Computed values

Within AM05, monoclinic RbNaZnTe2 in No. 15 is found to have a formation energy of -0.76 eV/atom.
Within DD-RSH-CAM, rhombohedral CdZn6Se7 in No. 160 (ε_biax = -0.75% in the (0001) plane) is found to have a calculated band gap of 2.20 eV.
tetragonal TaFe6In in No. 123 was studied in SCAN+rVV10, where its density of states within about 0.2 eV of the Fermi level equals 0.532 states/eV per atom, its spin polarisation near the Fermi level equals -44.63 % and its largest spin moment on one atom equals 2.376 μB.
Within DFT (PBEsol), trigonal Zn3Cd3SSe5 in No. 156 is found to have a volume of 24.7 Å³/atom.
Within TM, monoclinic SnH7N3O3 in No. 14 is found to have a hole mass (harmonic mean over directions) of 3.394 m_e.
Within PBEsol+SOC, infinite-layer LaNiO2 (uniaxially strained by +0.8% along [001]) is found to have a net magnetic moment of 0.03 μB/atom.
Within DFT (PBEsol), trigonal Pu2O2S in No. 164 (uniaxially strained by +2.4% along [0001]) is found to have a lowest optical phonon at the zone centre (negative if imaginary) of 78.13 cm⁻¹.
Within DFT (r2SCAN), cubic Sn3NbN in No. 221 is found to have a bulk modulus of 106 GPa.